{"compound": "gaseous Cu(hfac)", "system": "name: (hexafluoroacetylacetonato)copper", "method": "G0W0@ωB97X-D3(BJ)//ωB97X-D3(BJ)", "remark": "not checked against measurements", "vertical ionization energy from occupied level 25 (counted from the HOMO, degenerate levels as one) [eV]": 25.6, "vertical ionization energy from occupied level 26 (counted from the HOMO, degenerate levels as one) [eV]": 32.7, "vertical ionization energy from occupied level 27 (counted from the HOMO, degenerate levels as one) [eV]": 38.3, "vertical ionization energy from occupied level 28 (counted from the HOMO, degenerate levels as one) [eV]": 41.0}
{"compound": "gaseous Fe(CO)3(py)", "system": "name: tricarbonyl(pyridine)iron", "method": "G0W0@ωB97X-D3(BJ)//ωB97X-D3(BJ)", "remark": "not checked against measurements", "vertical ionization energy from occupied level 25 (counted from the HOMO, degenerate levels as one) [eV]": 25.2, "vertical ionization energy from occupied level 26 (counted from the HOMO, degenerate levels as one) [eV]": 26.2, "vertical ionization energy from occupied level 27 (counted from the HOMO, degenerate levels as one) [eV]": 30.2, "vertical ionization energy from occupied level 28 (counted from the HOMO, degenerate levels as one) [eV]": 33.6}
{"compound": "gaseous GeCl2(OtBu)", "system": "name: (tert-butoxo)dichlorogermanium", "method": "G0W0@ωB97X-D3(BJ)//ωB97X-D3(BJ)", "remark": "not checked against measurements", "vertical ionization energy from occupied level 25 (counted from the HOMO, degenerate levels as one) [eV]": 25.2, "vertical ionization energy from occupied level 26 (counted from the HOMO, degenerate levels as one) [eV]": 25.5, "vertical ionization energy from occupied level 27 (counted from the HOMO, degenerate levels as one) [eV]": 31.0}
{"compound": "gaseous Ga(NEtMe)2", "system": "name: bis(ethylmethylamido)gallium", "method": "G0W0@ωB97X-D3(BJ)//ωB97X-D3(BJ)", "remark": "not checked against measurements", "vertical ionization energy from occupied level 25 (counted from the HOMO, degenerate levels as one) [eV]": 25.3, "vertical ionization energy from occupied level 26 (counted from the HOMO, degenerate levels as one) [eV]": 27.3}
{"compound": "gaseous Ir(Me-amd)(cod)", "system": "name: (1,5-cyclooctadiene)(N,N'-dimethylacetamidinato)iridium", "method": "G0W0@ωB97X-D3(BJ)//ωB97X-D3(BJ)", "remark": "not checked against measurements", "vertical ionization energy from occupied level 25 (counted from the HOMO, degenerate levels as one) [eV]": 21.7, "vertical ionization energy from occupied level 26 (counted from the HOMO, degenerate levels as one) [eV]": 22.9, "vertical ionization energy from occupied level 27 (counted from the HOMO, degenerate levels as one) [eV]": 23.8, "vertical ionization energy from occupied level 28 (counted from the HOMO, degenerate levels as one) [eV]": 25.4, "vertical ionization energy from occupied level 29 (counted from the HOMO, degenerate levels as one) [eV]": 26.4, "vertical ionization energy from occupied level 30 (counted from the HOMO, degenerate levels as one) [eV]": 29.0}
{"compound": "gaseous IrF2Cl2", "system": "name: dichlorodifluoroiridium", "method": "G0W0@ωB97X-D3(BJ)//ωB97X-D3(BJ)", "remark": "not checked against measurements", "vertical ionization energy from occupied level 25 (counted from the HOMO, degenerate levels as one) [eV]": 26.2, "vertical ionization energy from occupied level 26 (counted from the HOMO, degenerate levels as one) [eV]": 36.4, "vertical ionization energy from occupied level 27 (counted from the HOMO, degenerate levels as one) [eV]": 37.2}
{"compound": "gaseous SiPh(OMe)2", "system": "name: dimethoxo(phenyl)silicon", "method": "G0W0@ωB97X-D3(BJ)//ωB97X-D3(BJ)", "remark": "not checked against measurements", "vertical ionization energy from occupied level 25 (counted from the HOMO, degenerate levels as one) [eV]": 23.4, "vertical ionization energy from occupied level 26 (counted from the HOMO, degenerate levels as one) [eV]": 26.1, "vertical ionization energy from occupied level 27 (counted from the HOMO, degenerate levels as one) [eV]": 31.0, "vertical ionization energy from occupied level 28 (counted from the HOMO, degenerate levels as one) [eV]": 31.4}